We ran DFT (PBEsol) on a neutral P-site vacancy (V_P) in Al2PAs [#115] (32-atom cell) and found that its average displacement of first-nearest-neighbor atoms away from the defect site is -0.208 Å and its maximum host-atom displacement is 0.239 Å.
When a neutral Ni-site vacancy (V_Ni) (site 1 of 2) in CoNi3Si8 [#65] (24-atom cell) is calculated with DFT (PBEsol), the average displacement of first-nearest-neighbor atoms away from the defect site is -0.069 Å and the maximum host-atom displacement is 0.171 Å.
When a neutral Te-site vacancy (V_Te) (site 3 of 3) in monoclinic gallium telluride [#12] (36-atom cell) is calculated with PBE+D3(BJ), the average displacement of first-nearest-neighbor atoms away from the defect site is -0.178 Å and the maximum host-atom displacement is 0.703 Å.
We ran DFT (PBE) on a neutral Zn-site vacancy (V_Zn) in CaZnF4 [#88] (24-atom cell) and found that its average displacement of first-nearest-neighbor atoms away from the defect site is 0.503 Å and its maximum host-atom displacement is 0.914 Å.
We ran DFT (PBEsol) on neutral Al on the In site (Al_In) in AlIn3N4 [#215] (32-atom cell) and found that its average displacement of first-nearest-neighbor atoms away from the defect site is -0.207 Å and its maximum host-atom displacement is 0.207 Å.
We ran DFT (PBE) on a neutral Nb-site vacancy (V_Nb) in TiNbGe4 [#38] (30-atom cell) and found that its average displacement of first-nearest-neighbor atoms away from the defect site is -0.092 Å and its maximum host-atom displacement is 0.161 Å.
We ran DFT (LDA) on a neutral S-site vacancy (V_S) (next to 1 Cd and 3 Mg) in MgCdS2 [#156] (36-atom cell) and found that its average displacement of first-nearest-neighbor atoms away from the defect site is -0.250 Å and its maximum host-atom displacement is 0.817 Å.
When a neutral W-site vacancy (V_W) (site 2 of 4) in W4SSe7 [#156] (36-atom cell) is calculated with PBE+D3(BJ), the average displacement of first-nearest-neighbor atoms away from the defect site is -0.061 Å and the maximum host-atom displacement is 0.063 Å.
We ran rev-vdW-DF2 on neutral As on the Ge site (As_Ge) (site 2 of 2) in Ge2SbAsTe5 [#156] (36-atom cell) and found that its average displacement of first-nearest-neighbor atoms away from the defect site is -0.022 Å and its maximum host-atom displacement is 0.072 Å.
When a neutral Si-site vacancy (v_Si) in cubic trivanadium silicide (32-atom cell) is calculated with DFT (PBEsol), the average displacement of first-nearest-neighbor atoms away from the defect site is 0.029 Å and the maximum host-atom displacement is 0.034 Å.
We ran DFT (r2SCAN) on a neutral Zr-site vacancy (V_Zr) in hexagonal Laves phase zirconium dialuminide (36-atom cell) and found that its average displacement of first-nearest-neighbor atoms away from the defect site is 0.010 Å and its maximum host-atom displacement is 0.122 Å.
When a neutral N vacancy (site 8 of 8) in GeSi5N8 [Pm] (28-atom cell) is calculated with DFT (PBEsol), the average displacement of first-nearest-neighbor atoms away from the defect site is -0.043 Å and the maximum host-atom displacement is 0.044 Å.
When a neutral Si-site vacancy (V_Si) in D88 pentatitanium trisilicide (32-atom cell) is calculated with DFT (r2SCAN), the average displacement of first-nearest-neighbor atoms away from the defect site is -0.004 Å and the maximum host-atom displacement is 0.074 Å.
When neutral Al on the Pt site (Al_Pt) in CaF2-type platinum dialuminide (24-atom cell) is calculated with DFT (PBEsol), the average displacement of first-nearest-neighbor atoms away from the defect site is 0.087 Å and the maximum host-atom displacement is 0.087 Å.
We ran DFT (PBE) on neutral Mn on the Ni site (Mn_Ni) in MnNiTi2O6 [#146] (40-atom cell) and found that its average displacement of first-nearest-neighbor atoms away from the defect site is 0.031 Å and its maximum host-atom displacement is 0.038 Å.
We ran DFT (PBE) on a neutral Ta-site vacancy (V_Ta) in Ta2SiGe [#44] (32-atom cell) and found that its average displacement of first-nearest-neighbor atoms away from the defect site is -0.077 Å and its maximum host-atom displacement is 0.249 Å.